Relaxed structures from a DFT study of a vacancy of Al next to interstitial H in AlAs (F-43m)

They can include metastable forms and reference structures, such as a clean host or a free molecule. Learned potentials proposed many of the starting structures, and made any amorphous part.

A periodic cell (Al127As128H, charge -2), relaxed in DD-r2SCAN (12.1% exact exchange):
256
Lattice="-11.335 11.335 11.335 11.335 -11.335 11.335 11.335 11.335 -11.335" pbc="T T T"
Al 11.293 8.48 -8.48
As 12.748 7.077 -7.077
As 9.894 9.942 -7.099
Al 11.335 5.662 -5.662
Al 8.504 8.517 -5.682
As 7.084 4.254 -4.253
As 9.915 7.089 -4.256
As 7.081 9.92 -4.252
As 12.753 4.246 -4.246
Al 5.651 2.84 -2.84
Al 11.335 2.83 -2.83
Al 17.033 2.811 -2.811
Al 8.5 5.672 -2.838
Al 14.176 5.661 -2.829
Al 5.667 8.502 -2.838
Al 11.335 8.502 -2.838
Al 8.502 11.339 -2.842
Al 5.663 14.173 -2.835
As 7.073 1.419 -1.418
As 12.755 1.416 -1.415
As 18.455 1.409 -1.409
As 15.594 4.245 -1.418
As 4.251 4.256 -1.413
As 9.916 4.251 -1.418
As 1.414 7.075 -1.416
As 7.086 7.089 -1.417
As 12.752 7.084 -1.418
As 4.248 9.917 -1.416
As 9.918 9.921 -1.419
As 7.083 12.753 -1.419
As 4.245 15.591 -1.419
As 1.317 1.301 -1.301
Al 2.76 2.786 -0.094
Al 5.645 0 0
Al 11.336 0 0
Al 17.036 0.002 -0.002
Al 8.492 2.832 -0.004
Al 14.178 2.832 0.003
Al 5.661 5.667 -0.008
Al 11.334 5.668 0.001
Al 2.829 8.491 -0.004
Al 8.502 8.504 0
Al 0 11.334 0
Al 5.667 11.334 0
Al 2.833 14.173 0.001
Al 0 17.025 0
H 0.65 -0.651 0.652
As -1.302 1.302 1.318
As 7.08 -1.414 1.414
As 12.754 -1.416 1.416
As 18.447 -1.41 1.411
As 4.235 1.44 1.393
As 9.915 1.416 1.414
As 15.595 1.417 1.415
As 1.41 4.222 1.411
As 7.082 4.254 1.415
As 12.753 4.251 1.416
As -1.417 7.075 1.415
As 4.245 7.08 1.417
As 9.918 7.087 1.418
As 1.415 9.915 1.416
As 7.083 9.919 1.419
As 4.251 12.753 1.418
As 1.414 15.589 1.414
As 1.517 -1.518 1.518
Al 5.668 -2.834 2.834
Al 11.338 -2.833 2.834
Al 17.025 -2.811 2.812
Al 8.497 -0.001 2.834
Al 14.178 0.004 2.829
Al 19.883 0.094 2.761
Al -0.095 2.786 2.761
Al 5.652 2.831 2.819
Al 11.334 2.833 2.831
Al 17.014 2.84 2.835
Al 2.811 5.644 2.812
Al 8.497 5.668 2.833
Al 14.166 5.674 2.839
Al -0.005 8.492 2.829
Al 5.661 8.496 2.832
Al 11.33 8.506 2.844
Al 2.833 11.332 2.834
Al 8.503 11.332 2.844
Al 0 14.173 2.834
Al 5.673 14.164 2.842
Al 2.833 17.001 2.834
Al 2.854 0.041 2.855
As 18.419 -4.245 4.245
As 15.589 -1.417 4.246
As 1.392 1.44 4.236
As 7.079 1.419 4.246
As 12.752 1.416 4.249
As 9.917 4.248 4.246
As 4.244 4.25 4.245
As 1.417 7.08 4.246
As 7.081 7.085 4.249
As -1.417 9.917 4.248
As -1.42 15.591 4.246
As 7.084 -4.253 4.253
As 12.75 -4.251 4.251
As 4.258 -1.414 4.258
As 9.916 -1.418 4.251
As 18.413 1.413 4.252
As -1.414 4.256 4.252
As 15.583 4.254 4.251
As 12.752 7.089 4.255
As 4.251 9.92 4.251
As 9.918 9.92 4.261
As 1.417 12.753 4.251
As 7.089 12.753 4.26
As 4.252 15.585 4.253
Al 0 0 5.645
Al 5.676 -5.677 5.677
Al 11.344 -5.678 5.678
Al 17.005 -5.661 5.661
Al 2.833 -2.833 5.668
Al 8.506 -2.841 5.674
Al 14.173 -2.832 5.662
Al 5.672 -0.001 5.673
Al 11.335 0 5.668
Al 17.002 0.008 5.662
Al -2.841 2.84 5.652
Al 2.818 2.831 5.653
Al 8.496 2.835 5.664
Al 14.167 2.838 5.668
Al -0.008 5.667 5.662
Al 5.66 5.664 5.661
Al 11.326 5.673 5.668
Al -2.838 8.503 5.668
Al 2.831 8.496 5.662
Al 8.495 8.5 5.68
Al -0.001 11.334 5.668
Al 5.678 11.326 5.678
Al -2.835 14.173 5.664
Al 2.841 14.164 5.674
As 7.091 -7.091 7.091
As 12.742 -7.094 7.094
As 4.252 -4.253 7.085
As 9.917 -4.26 7.09
As 15.585 -4.249 7.082
As 1.414 -1.414 7.081
As 7.088 -1.419 7.089
As 12.751 -1.419 7.084
As -1.419 1.419 7.074
As 4.245 1.419 7.079
As 9.917 1.419 7.084
As 15.58 1.417 7.087
As -4.254 4.254 7.085
As 1.414 4.254 7.083
As 7.081 4.25 7.082
As 12.749 4.252 7.082
As -1.417 7.089 7.087
As 4.248 7.084 7.082
As 9.922 7.083 7.08
As -4.253 9.921 7.082
As 1.419 9.919 7.084
As 7.093 9.927 7.094
As -1.419 12.753 7.084
As 4.259 12.753 7.09
Al 8.523 -5.699 8.524
Al 14.169 -5.68 8.496
Al 5.673 -2.841 8.506
Al 11.338 -2.844 8.503
Al 2.833 -0.001 8.497
Al 8.504 -0.001 8.505
Al 14.165 0.001 8.502
Al -0.004 2.832 8.493
Al 5.663 2.835 8.497
Al 11.331 2.842 8.503
Al -2.839 5.672 8.5
Al 2.832 5.667 8.497
Al 8.494 5.684 8.495
Al 14.153 5.682 8.505
Al -5.683 8.517 8.505
Al -0.001 8.504 8.502
Al 5.679 8.5 8.495
Al 11.24 8.575 8.549
Al -2.843 11.339 8.503
Al 2.844 11.332 8.503
Al 11.413 -8.576 8.577
Al 8.576 11.257 8.577
As 9.925 -7.121 9.926
As 7.089 -4.26 9.917
As 4.251 -1.418 9.917
As 9.919 -1.42 9.92
As 1.414 1.416 9.916
As 7.083 1.419 9.917
As 12.749 1.419 9.919
As 4.245 4.248 9.918
As -1.418 4.251 9.916
As 9.916 4.261 9.917
As -4.256 7.089 9.916
As 1.417 7.087 9.919
As 7.079 7.083 9.922
As 12.727 7.1 9.896
As -7.1 9.942 9.896
As -1.42 9.921 9.919
As 4.26 9.92 9.918
As 10.033 10.018 10.034
Al 8.548 8.575 11.241
Al 5.677 -5.678 11.344
Al 11.332 -5.701 11.333
Al 2.833 -2.833 11.338
Al 8.503 -2.844 11.338
Al 0 0 11.337
Al 5.667 0 11.336
Al -2.831 2.831 11.336
Al 2.83 2.833 11.335
Al 8.502 2.842 11.331
Al -5.663 5.662 11.336
Al 0.001 5.668 11.335
Al 5.667 5.673 11.327
Al -8.48 8.48 11.294
Al -2.838 8.501 11.336
Al 2.843 8.506 11.331
Al 8.576 -8.576 11.414
As 7.093 -7.094 12.743
As 9.918 1.42 12.749
As 7.081 4.252 12.75
As -7.077 7.077 12.75
As 9.895 7.1 12.728
As 4.251 -4.251 12.75
As 1.416 -1.416 12.755
As 7.083 -1.419 12.751
As -1.416 1.416 12.756
As 4.248 1.416 12.753
As -4.247 4.246 12.754
As 1.416 4.251 12.754
As -1.418 7.084 12.753
As 4.255 7.089 12.752
Al 8.494 -5.679 14.17
Al 5.661 -2.832 14.174
Al 2.829 0.004 14.179
Al 8.502 0.001 14.166
Al 0.003 2.832 14.179
Al 5.667 2.838 14.168
Al -2.829 5.661 14.177
Al 2.838 5.674 14.167
Al 8.504 5.682 14.153
As 7.081 -4.248 15.586
As 4.245 -1.417 15.59
As 1.414 1.417 15.596
As 7.086 1.417 15.581
As -1.418 4.245 15.595
As 4.25 4.253 15.584
Al 5.66 -5.66 17.006
Al 2.811 -2.811 17.026
Al -0.002 0.002 17.037
Al 5.661 0.008 17.003
Al -2.812 2.811 17.034
Al 2.834 2.84 17.015
As 4.244 -4.244 18.42
As 1.41 -1.411 18.448
As 4.251 1.413 18.414
As -1.41 1.409 18.456
Al 2.76 0.094 19.884

A periodic cell (Al127As128H, net moment 2 μB), relaxed in r2SCAN:
256
Lattice="-11.3574 11.3574 11.3574 11.3574 -11.3574 11.3574 11.3574 11.3574 -11.3574" pbc="T T T"
Al 11.358 8.517 -8.519
Al 8.518 11.357 -8.519
As 7.098 7.096 -7.098
As 12.778 7.098 -7.096
As 9.94 9.937 -7.101
As 7.097 12.774 -7.099
Al 11.357 5.677 -5.679
Al 8.522 8.516 -5.683
Al 8.514 14.192 -5.675
Al 5.673 17.033 -5.675
As 12.778 4.259 -4.257
As 4.259 7.095 -4.259
As 9.938 7.096 -4.259
As 7.105 9.938 -4.266
As 9.938 12.774 -4.258
As 7.096 15.614 -4.257
Al 5.69 8.515 -2.851
Al 17.037 2.841 -2.836
Al 2.838 5.675 -2.838
Al 8.519 5.674 -2.841
Al 14.198 5.679 -2.836
Al 11.357 8.516 -2.839
Al 8.52 11.356 -2.84
Al 5.678 14.197 -2.839
As 1.42 1.419 -1.419
As 12.777 1.419 -1.418
As 18.457 1.423 -1.416
As 4.259 4.256 -1.42
As 9.938 4.252 -1.425
As 15.619 4.261 -1.416
As 7.098 7.095 -1.421
As 12.776 7.097 -1.419
As 4.278 9.946 -1.439
As 9.937 9.936 -1.419
As 7.103 12.779 -1.422
As 4.261 15.621 -1.422
As 1.417 18.456 -1.419
Al -0.001 0 0.001
Al 5.679 -0.001 -0.001
Al 11.356 -0.001 0
Al 17.037 0.001 0.001
Al 2.838 2.838 0.001
Al 8.518 2.836 -0.002
Al 14.197 2.84 0.001
Al -0.006 5.708 0.047
Al 5.678 5.675 0.001
Al 11.357 5.675 -0.003
Al 2.883 8.493 -0.044
Al 8.518 8.516 -0.001
Al 5.689 11.36 -0.002
Al 2.841 14.207 -0.002
As 1.536 10.053 1.305
As 1.42 -1.42 1.419
As 7.097 -1.42 1.421
As 12.777 -1.419 1.42
As 18.455 -1.421 1.42
As -1.42 1.42 1.421
As 4.258 1.418 1.419
As 9.936 1.419 1.42
As 15.616 1.42 1.42
As 1.418 4.253 1.42
As 7.098 4.257 1.419
As 12.775 4.258 1.42
As 4.258 7.093 1.424
As 9.937 7.096 1.419
As 7.1 9.937 1.42
As -1.426 12.775 1.425
As 4.278 12.797 1.412
As 1.419 15.618 1.42
As -1.398 7.122 1.49
H 0.671 9.184 2.175
Al 5.678 -2.839 2.841
Al 11.358 -2.838 2.84
Al 17.036 -2.841 2.839
Al 2.838 0 2.84
Al 8.514 0.002 2.84
Al 14.196 0 2.84
Al -0.005 2.842 2.844
Al 5.669 2.846 2.837
Al 11.355 2.839 2.839
Al 17.036 2.84 2.842
Al -2.829 5.69 2.848
Al 2.797 5.704 2.841
Al 8.516 5.679 2.839
Al 14.196 5.679 2.838
Al 5.676 8.52 2.838
Al 11.356 8.519 2.838
Al -2.813 11.312 2.844
Al 8.518 11.358 2.842
Al 0.001 14.194 2.838
Al 5.69 14.209 2.842
Al -2.84 17.034 2.839
Al 2.84 17.036 2.842
Al 2.883 11.402 2.864
As 1.36 7.112 4.246
As -1.4 9.869 4.237
As 7.098 -4.259 4.261
As 12.778 -4.261 4.26
As 4.258 -1.42 4.26
As 9.935 -1.419 4.26
As 15.615 -1.422 4.259
As 1.418 1.42 4.259
As 7.091 1.425 4.259
As 12.775 1.419 4.259
As -1.429 4.25 4.267
As 4.243 4.273 4.254
As 9.935 4.259 4.259
As 15.613 4.258 4.259
As -4.269 7.09 4.267
As 7.095 7.1 4.258
As 12.776 7.101 4.257
As 4.258 9.934 4.265
As 9.937 9.939 4.262
As -4.245 12.76 4.254
As 1.415 12.775 4.265
As 7.098 12.778 4.263
As -1.419 15.613 4.258
As 4.259 15.617 4.263
Al -0.005 11.311 5.65
Al 5.68 -5.678 5.683
Al 11.357 -5.678 5.681
Al 2.841 -2.84 5.683
Al 8.518 -2.839 5.681
Al 14.197 -2.842 5.679
Al 0.001 0 5.679
Al 5.675 0.002 5.679
Al 11.355 0.001 5.679
Al 17.036 -0.002 5.676
Al 2.834 2.845 5.677
Al 8.513 2.841 5.678
Al 14.194 2.84 5.676
Al -0.013 5.687 5.671
Al 5.669 5.683 5.675
Al 11.355 5.683 5.675
Al -2.83 8.509 5.667
Al 2.797 8.517 5.654
Al 8.516 8.518 5.679
Al -5.674 11.352 5.677
Al 5.678 11.357 5.683
Al -2.836 14.187 5.675
Al 2.838 14.196 5.682
Al -5.677 17.032 5.678
As 7.101 -7.095 7.105
As 12.777 -7.1 7.098
As 4.264 -4.258 7.106
As 9.939 -4.258 7.102
As 1.419 -1.421 7.099
As 7.096 -1.419 7.098
As 12.776 -1.42 7.097
As 4.255 1.423 7.097
As 9.934 1.42 7.099
As 15.618 1.422 7.094
As 1.414 4.261 7.097
As 7.092 4.262 7.095
As 12.777 4.266 7.092
As -1.429 7.091 7.107
As 4.243 7.103 7.084
As 9.935 7.099 7.098
As 15.613 7.099 7.1
As -4.258 9.933 7.096
As 1.418 9.938 7.104
As 7.098 9.939 7.1
As -7.096 12.774 7.097
As -1.415 12.76 7.083
As 4.259 12.778 7.101
As -4.256 15.61 7.095
Al 11.359 -8.51 8.529
Al 8.522 -5.674 8.529
Al 5.686 -2.837 8.528
Al 11.359 -2.837 8.521
Al 2.838 0.001 8.517
Al 8.514 -0.001 8.519
Al 14.199 0.003 8.508
Al -0.003 2.839 8.518
Al 5.675 2.841 8.517
Al 11.354 2.851 8.507
Al -2.843 5.676 8.523
Al 2.834 5.681 8.513
Al 8.513 5.679 8.517
Al 14.194 5.682 8.518
Al -5.679 8.515 8.518
Al -0.005 8.513 8.516
Al 5.669 8.521 8.511
Al 11.355 8.518 8.518
Al -8.518 11.357 8.517
Al -2.838 11.352 8.512
Al 2.838 11.357 8.519
Al 8.518 11.359 8.522
Al -5.678 14.194 8.517
Al 0.002 14.186 8.51
As 12.772 -4.265 9.94
As 4.257 -1.419 9.938
As 9.931 -1.424 9.94
As 1.419 1.42 9.938
As 7.095 1.42 9.937
As 12.784 1.438 9.919
As -1.42 4.258 9.941
As 4.255 4.261 9.935
As 9.934 4.259 9.937
As -4.261 7.099 9.941
As 1.418 7.099 9.938
As 7.091 7.099 9.933
As -7.098 9.937 9.937
As -1.42 9.937 9.938
As 4.258 9.939 9.939
As 9.936 9.937 9.939
As -4.257 12.774 9.935
As 9.942 -7.083 9.956
As 7.112 -4.254 9.955
Al 11.332 0.042 11.315
Al 8.52 -8.512 11.363
Al 5.684 -5.677 11.363
Al 2.839 -2.84 11.358
Al 8.545 -2.844 11.403
Al -0.001 0 11.358
Al 5.677 -0.001 11.358
Al -2.837 2.84 11.359
Al 2.838 2.84 11.357
Al 8.514 2.839 11.358
Al -5.679 5.682 11.359
Al 0.001 5.679 11.358
Al 5.675 5.679 11.356
Al 11.355 5.679 11.357
Al -8.519 8.518 11.358
Al -2.839 8.519 11.358
Al 2.838 8.517 11.357
Al 8.514 8.518 11.355
As 7.1 -7.096 12.782
As 4.258 -4.259 12.778
As 1.419 -1.419 12.777
As 7.092 -1.42 12.778
As -1.42 1.419 12.779
As 4.257 1.419 12.776
As -4.252 4.266 12.777
As 1.419 4.258 12.778
As 7.096 4.259 12.776
As -7.1 7.099 12.779
As -1.418 7.101 12.778
As 4.258 7.098 12.778
As 9.935 7.098 12.776
Al 5.681 -2.844 14.201
Al 2.839 -0.001 14.198
Al 0 2.839 14.199
Al 5.686 2.829 14.195
Al -2.835 5.683 14.199
Al 2.841 5.675 14.197
As 4.258 -1.42 15.616
As 1.419 1.419 15.617
As -1.42 4.26 15.619
As 4.264 4.252 15.616
Al 2.838 -2.838 17.036
Al -0.001 0.003 17.04
Al -2.839 2.842 17.041
Al 2.84 2.836 17.036
As 1.418 -1.42 18.457
As -1.419 1.425 18.463

A periodic cell (Al127As128H, charge -2), relaxed in r2SCAN:
256
Lattice="-11.3574 11.3574 11.3574 11.3574 -11.3574 11.3574 11.3574 11.3574 -11.3574" pbc="T T T"
Al 11.315 8.496 -8.496
As 12.774 7.091 -7.091
As 9.914 9.962 -7.114
Al 11.358 5.673 -5.673
Al 8.521 8.534 -5.694
As 7.098 4.262 -4.262
As 12.779 4.254 -4.254
As 9.935 7.103 -4.264
As 7.095 9.94 -4.261
Al 5.662 2.846 -2.846
Al 11.358 2.836 -2.836
Al 17.067 2.817 -2.816
Al 8.517 5.683 -2.844
Al 14.204 5.672 -2.834
Al 5.678 8.519 -2.843
Al 11.358 8.518 -2.843
Al 8.519 11.361 -2.848
Al 5.674 14.201 -2.84
As 7.087 1.421 -1.421
As 12.78 1.418 -1.418
As 18.492 1.412 -1.412
As 4.259 4.264 -1.416
As 9.935 4.26 -1.421
As 15.625 4.254 -1.42
As 7.1 7.103 -1.42
As 12.778 7.098 -1.421
As 4.256 9.937 -1.419
As 9.938 9.941 -1.422
As 7.097 12.778 -1.421
As 4.253 15.622 -1.422
As 1.316 1.301 -1.301
Al 2.765 2.791 -0.095
Al 5.656 0 0
Al 11.358 0 0
Al 17.069 0.002 -0.002
Al 8.509 2.838 -0.004
Al 14.206 2.838 0.003
Al 5.672 5.678 -0.009
Al 11.356 5.679 0.001
Al 2.834 8.508 -0.004
Al 8.518 8.521 -0.001
Al 0 11.356 0
Al 5.678 11.356 0
Al 2.839 14.201 0.001
Al 0 17.058 0
H 0.651 -0.652 0.653
As -1.302 1.301 1.317
As 7.094 -1.417 1.417
As 12.779 -1.419 1.419
As 18.484 -1.413 1.413
As 4.243 1.443 1.395
As 9.934 1.419 1.417
As 15.626 1.42 1.418
As 1.412 4.23 1.413
As 7.096 4.262 1.417
As 12.779 4.26 1.419
As 4.253 7.094 1.42
As 9.938 7.101 1.421
As 1.418 9.935 1.419
As 7.097 9.938 1.422
As 4.259 12.778 1.421
As 1.417 15.62 1.417
As 1.522 -1.522 1.523
Al 5.679 -2.839 2.84
Al 11.36 -2.839 2.839
Al 17.059 -2.817 2.817
Al 8.514 -0.001 2.839
Al 14.206 0.005 2.835
Al 19.923 0.095 2.766
Al -0.096 2.791 2.766
Al 5.663 2.836 2.824
Al 11.356 2.839 2.836
Al 17.047 2.846 2.841
Al 2.816 5.655 2.817
Al 8.513 5.679 2.838
Al 14.194 5.685 2.845
Al -0.005 8.508 2.835
Al 5.672 8.513 2.837
Al 11.352 8.523 2.849
Al 2.838 11.354 2.839
Al 8.519 11.354 2.85
Al 0 14.201 2.839
Al 5.685 14.192 2.847
Al 2.839 17.035 2.84
Al 2.86 0.041 2.861
As 1.394 1.443 4.243
As 7.098 -4.261 4.262
As 12.775 -4.259 4.26
As 18.456 -4.253 4.253
As 4.266 -1.417 4.267
As 9.936 -1.421 4.26
As 15.62 -1.42 4.254
As 7.093 1.422 4.254
As 12.777 1.419 4.257
As 18.45 1.416 4.26
As -1.416 4.264 4.26
As 4.252 4.258 4.253
As 9.937 4.257 4.254
As 15.614 4.262 4.259
As 1.419 7.094 4.254
As 7.095 7.098 4.257
As 12.777 7.104 4.264
As -1.42 9.937 4.257
As 4.259 9.939 4.26
As 9.937 9.94 4.269
As 1.42 12.778 4.26
As 7.103 12.778 4.269
As -1.422 15.622 4.254
As 4.261 15.616 4.262
Al 5.688 -5.688 5.688
Al 11.366 -5.689 5.689
Al 17.039 -5.672 5.672
Al 2.839 -2.839 5.68
Al 8.523 -2.847 5.685
Al 14.201 -2.837 5.673
Al 0 0 5.656
Al 5.684 -0.001 5.684
Al 11.358 0.001 5.679
Al 17.036 0.008 5.673
Al -2.847 2.846 5.663
Al 2.823 2.836 5.664
Al 8.513 2.84 5.675
Al 14.195 2.844 5.679
Al -0.009 5.678 5.673
Al 5.671 5.675 5.672
Al 11.348 5.685 5.679
Al -2.844 8.52 5.679
Al 2.837 8.513 5.673
Al 8.511 8.517 5.691
Al 5.689 11.348 5.689
Al -0.001 11.356 5.679
Al -2.841 14.202 5.675
Al 2.847 14.192 5.685
As 7.105 -7.105 7.106
As 12.767 -7.108 7.108
As 4.261 -4.261 7.099
As 9.937 -4.268 7.104
As 15.616 -4.257 7.096
As 1.417 -1.417 7.095
As 7.103 -1.422 7.103
As 12.776 -1.422 7.098
As -1.422 1.421 7.088
As 4.254 1.422 7.093
As 9.936 1.422 7.098
As 15.611 1.42 7.101
As -4.263 4.262 7.099
As 1.417 4.262 7.097
As 7.095 4.259 7.095
As 12.774 4.261 7.096
As -1.42 7.103 7.101
As 4.256 7.098 7.096
As 9.941 7.098 7.094
As -4.262 9.94 7.096
As 1.421 9.938 7.098
As 7.108 9.947 7.108
As -1.422 12.778 7.098
As 4.268 12.778 7.104
Al 8.54 -5.71 8.541
Al 14.197 -5.691 8.512
Al 5.684 -2.847 8.523
Al 11.36 -2.85 8.52
Al 2.839 -0.001 8.514
Al 8.521 -0.001 8.522
Al 14.193 0.001 8.519
Al -0.005 2.838 8.509
Al 5.674 2.84 8.513
Al 11.353 2.848 8.52
Al -2.844 5.683 8.517
Al 2.838 5.679 8.514
Al 8.511 5.695 8.512
Al 14.181 5.694 8.522
Al -5.694 8.534 8.522
Al -0.001 8.521 8.519
Al 5.69 8.517 8.512
Al -2.849 11.361 8.52
Al 2.849 11.354 8.52
Al 11.436 -8.594 8.594
Al 11.262 8.592 8.567
Al 8.593 11.278 8.594
As 9.945 -7.135 9.946
As 7.103 -4.268 9.937
As 12.774 -4.269 9.938
As 4.259 -1.421 9.937
As 9.938 -1.423 9.939
As 1.416 1.419 9.935
As 7.097 1.422 9.937
As 12.774 1.422 9.938
As -1.421 4.26 9.936
As 4.253 4.256 9.937
As 9.935 4.27 9.936
As -4.265 7.103 9.936
As 1.42 7.101 9.938
As 7.093 7.097 9.942
As 12.752 7.114 9.915
As -1.423 9.94 9.938
As 4.268 9.94 9.938
As -7.115 9.962 9.915
As 10.056 10.041 10.057
Al 5.679 5.685 11.349
Al -8.497 8.496 11.317
Al 8.566 8.592 11.263
Al 8.593 -8.594 11.437
Al 5.689 -5.689 11.367
Al 11.355 -5.713 11.356
Al 2.838 -2.839 11.361
Al 8.519 -2.849 11.361
Al 0 0 11.359
Al 5.678 0.001 11.359
Al -2.836 2.836 11.358
Al 2.836 2.839 11.357
Al 8.519 2.848 11.354
Al -5.674 5.673 11.358
Al 0.001 5.679 11.357
Al -2.844 8.518 11.359
Al 2.849 8.523 11.353
As 7.107 -7.108 12.768
As 4.259 -4.259 12.776
As 9.937 -4.269 12.775
As 1.418 -1.419 12.78
As 7.097 -1.422 12.777
As -1.419 1.418 12.781
As 4.256 1.419 12.778
As 9.938 1.422 12.774
As -4.255 4.254 12.779
As 1.419 4.26 12.779
As 7.095 4.261 12.775
As -7.091 7.091 12.775
As -1.421 7.098 12.778
As 4.263 7.104 12.777
As 9.914 7.114 12.753
Al 8.511 -5.69 14.198
Al 5.672 -2.837 14.202
Al 2.834 0.005 14.207
Al 8.518 0.001 14.194
Al 0.003 2.837 14.207
Al 5.678 2.844 14.196
Al -2.835 5.672 14.205
Al 2.844 5.685 14.195
Al 8.521 5.694 14.181
As 7.095 -4.257 15.617
As 4.253 -1.42 15.621
As 1.417 1.419 15.627
As 7.1 1.42 15.612
As -1.421 4.253 15.626
As 4.258 4.262 15.614
Al 5.671 -5.671 17.04
Al 5.672 0.009 17.037
Al 2.84 2.846 17.048
Al 2.816 -2.817 17.06
Al -0.002 0.002 17.071
Al -2.817 2.816 17.068
As 4.252 -4.252 18.457
As 1.413 -1.413 18.485
As -1.412 1.412 18.493
As 4.259 1.416 18.451
Al 2.765 0.095 19.924
